{"compound": "Li6PBi", "space_group": "P-6m2", "system": "+1.5% biaxial strain in the (0001) plane", "method": "PET-OMAD-S (machine-learned potential)", "lowest zone-centre optic mode frequency (negative when imaginary) [cm⁻¹]": 74.87}
{"compound": "PdTiSi2", "space_group": "Pmn21", "method": "MACE-MPA-0 (machine-learned potential)", "lowest zone-centre optic mode frequency (negative when imaginary) [cm⁻¹]": 86.65}
{"compound": "SnBiSbTe4", "system": "sheet, -1.5% biaxial strain in its plane", "method": "PET-OMAD-S (machine-learned potential)", "lowest zone-centre optic mode frequency (negative when imaginary) [cm⁻¹]": 28.62}
{"compound": "Sc2YN3", "space_group": "C2/m", "method": "SevenNet-0 (machine-learned potential)", "lowest zone-centre optic mode frequency (negative when imaginary) [cm⁻¹]": 132.6}
{"compound": "HfSnSSe3", "space_group": "P3m1", "method": "SevenNet-l3i5+D3(BJ) (machine-learned potential)", "lowest zone-centre optic mode frequency (negative when imaginary) [cm⁻¹]": 23.20}
{"compound": "Cs2Pb2Br3I3", "space_group": "Pmmm", "method": "DFT (PBEsol)", "lowest zone-centre optic mode frequency (negative when imaginary) [cm⁻¹]": -25.24}
{"compound": "TiF2Br2", "space_group": "Cmmm", "system": "+1.6% (010) biaxial strain", "method": "MACE-MPA-0+D3(BJ) (machine-learned potential)", "lowest zone-centre optic mode frequency (negative when imaginary) [cm⁻¹]": -29.41}
{"compound": "CuAu-type NaBi", "system": "at 0.5 gigapascals", "method": "DFT (PBEsol)", "lowest zone-centre optic mode frequency (negative when imaginary) [cm⁻¹]": 106.6}
{"compound": "HfSSe", "system": "2D sheet, +1.6% in-plane biaxial strain", "method": "MACE-MPA-0 (machine-learned potential)", "lowest zone-centre optic mode frequency (negative when imaginary) [cm⁻¹]": 110.8}
{"compound": "PtS2", "space_group": "P-3m1", "system": "-0.8% [1-100] uniaxial strain", "method": "PBE+D3(BJ)", "lowest zone-centre optic mode frequency (negative when imaginary) [cm⁻¹]": 293.0}
{"compound": "CuPt-ordered InGaP2", "space_group": "R3m", "method": "DFT (PBEsol)", "lowest zone-centre optic mode frequency (negative when imaginary) [cm⁻¹]": 62.73}
{"compound": "YSc2AlN4", "space_group": "I4/mmm", "method": "DFT (PBEsol)", "lowest zone-centre optic mode frequency (negative when imaginary) [cm⁻¹]": -223.8}
{"compound": "CsNaPb2Cl6", "space_group": "P4/mmm", "method": "DFT (PBEsol)", "lowest zone-centre optic mode frequency (negative when imaginary) [cm⁻¹]": -94.12}
{"compound": "Ba2SrTi3O9", "space_group": "Amm2", "method": "SevenNet-0 (machine-learned potential)", "lowest zone-centre optic mode frequency (negative when imaginary) [cm⁻¹]": 63.06}
{"compound": "AgAu3Cu2Sn2", "space_group": "Pm", "method": "PET-MAD-S 1.6 (machine-learned potential)", "lowest zone-centre optic mode frequency (negative when imaginary) [cm⁻¹]": 31.02}
{"compound": "WMoN2", "space_group": "P-3m1", "method": "PET-OMat-S (machine-learned potential)", "lowest zone-centre optic mode frequency (negative when imaginary) [cm⁻¹]": 131.4}
{"compound": "Sc2Zr2O7", "space_group": "Fd-3m", "method": "SevenNet-0 (machine-learned potential)", "lowest zone-centre optic mode frequency (negative when imaginary) [cm⁻¹]": -177.0}
{"compound": "Cu2Al3", "space_group": "P-3m1", "system": "+1.6% (0001) biaxial strain", "method": "EAM (force field)", "lowest zone-centre optic mode frequency (negative when imaginary) [cm⁻¹]": 104.7}
{"compound": "C15 YIr2", "space_group": "Fd-3m", "system": "-1% (001) biaxial strain", "method": "MACE-MPA-0 (machine-learned potential)", "lowest zone-centre optic mode frequency (negative when imaginary) [cm⁻¹]": 76.86}
{"compound": "ZnO", "space_group": "P42/mnm", "system": "+3% (001) biaxial strain", "method": "revPBE+D3(BJ)", "lowest zone-centre optic mode frequency (negative when imaginary) [cm⁻¹]": 48.82}
{"compound": "InGaN2", "space_group": "P3m1", "system": "-1.5% uniaxial strain along [1-100]", "method": "DFT (PBE)", "lowest zone-centre optic mode frequency (negative when imaginary) [cm⁻¹]": 103.2}
{"compound": "CoAg2Cu5", "space_group": "P3m1", "method": "PET-OMat-S (machine-learned potential)", "lowest zone-centre optic mode frequency (negative when imaginary) [cm⁻¹]": 35.92}
{"compound": "Mg2ZrTiO6", "space_group": "P4/mmm", "method": "MACE-MPA-0 (machine-learned potential)", "lowest zone-centre optic mode frequency (negative when imaginary) [cm⁻¹]": -244.1}
{"compound": "rutile NiF2", "space_group": "P42/mnm", "system": "+1.6% biaxial strain in the (001) plane, other dimensions held", "method": "DFT (PBEsol)", "lowest zone-centre optic mode frequency (negative when imaginary) [cm⁻¹]": 89.65}
{"compound": "PbAl2SnO6", "space_group": "P4/mmm", "method": "MACE-MPA-0 (machine-learned potential)", "lowest zone-centre optic mode frequency (negative when imaginary) [cm⁻¹]": -167.9}
{"compound": "LiAu2SbI6", "space_group": "P4/m", "method": "DFT (PBE)", "lowest zone-centre optic mode frequency (negative when imaginary) [cm⁻¹]": -82.24}
{"compound": "Zn2STe", "space_group": "P3m1", "system": "-2.25% equibiaxial strain in (11-20), other strain components zero", "method": "DFT-LDA", "lowest zone-centre optic mode frequency (negative when imaginary) [cm⁻¹]": 40.15}
{"compound": "Ru2GeSi", "space_group": "Pmc21", "method": "MACE-MPA-0 (machine-learned potential)", "lowest zone-centre optic mode frequency (negative when imaginary) [cm⁻¹]": 83.99}
{"compound": "PbZr3O4F6", "space_group": "Fm-3m", "system": "at 8 gigapascals", "method": "r2SCAN meta-GGA", "lowest zone-centre optic mode frequency (negative when imaginary) [cm⁻¹]": 67.04}
{"compound": "InAlSb2", "space_group": "R3m", "method": "vdW-DF", "lowest zone-centre optic mode frequency (negative when imaginary) [cm⁻¹]": 40.61}
{"compound": "hcp Fe", "space_group": "P63/mmc", "system": "+1% (0001) biaxial strain", "method": "DFT (PBEsol)", "lowest zone-centre optic mode frequency (negative when imaginary) [cm⁻¹]": 244.3}
{"compound": "orthorhombic CaBr2", "system": "+1% axial strain along [010] at fixed cross-section", "method": "DFT (PBEsol)", "lowest zone-centre optic mode frequency (negative when imaginary) [cm⁻¹]": 34.62, "mean electronic dielectric constant ε_∞": 3.294, "directionally averaged long-wavelength refractive index": 1.815}